Calculated properties

| Formula | System | Theory | Remark | Result |
|---|---|---|---|---|
| a free-standing (001) film of 6 cation layers cut from polar orthorhombic (Pca21) Hf0.5Zr0.5O2 | polar axis c, Hf and Zr in alternate planes, with 2 H2O taken up on each face per 26 Å² cell, faces named by its polarization as cut | r2SCAN+rVV10 | not checked against measurements; the film left that phase as it relaxed, and what it became depends on the search | mean bond length in cation layer 1 (counted from the polarization's positive face) 2.125 Å; mean bond length in cation layer 2 (counted from the polarization's positive face) 2.117 Å; mean bond length in cation layer 3 (counted from the polarization's positive face) 2.119 Å; mean bond length in cation layer 4 (counted from the polarization's positive face) 2.119 Å; mean bond length in cation layer 5 (counted from the polarization's positive face) 2.118 Å; mean bond length in cation layer 6 (counted from the polarization's positive face) 2.125 Å |
| freestanding (010)-oriented HfO$_2$ thin film 8 cation layers thick, cut from the ferroelectric orthorhombic Pca2_1 phase | polar axis: c, surface substitution: one O by 2 F, substitutions per face: 2, cell area: 26 Å² | r2SCAN+rVV10 | not checked against measurements | mean bond length in cation layer 1 (counted from the surface, mean of both faces) 2.096 Å; mean bond length in cation layer 2 (counted from the surface, mean of both faces) 2.129 Å; mean bond length in cation layer 3 (counted from the surface, mean of both faces) 2.127 Å; mean bond length in cation layer 4 (counted from the surface, mean of both faces) 2.129 Å |
| freestanding (110)-oriented ZrO$_2$ thin film 8 cation layers thick, cut from the ferroelectric orthorhombic Pca2_1 phase | c-axis polarization, 3 HF added to each side of the slab, in-plane cell area 37 Å² | r2SCAN+rVV10 | not checked against measurements | mean bond length in cation layer 1 (counted from the surface, mean of both faces) 2.115 Å; mean bond length in cation layer 2 (counted from the surface, mean of both faces) 2.132 Å; mean bond length in cation layer 3 (counted from the surface, mean of both faces) 2.146 Å; mean bond length in cation layer 4 (counted from the surface, mean of both faces) 2.144 Å |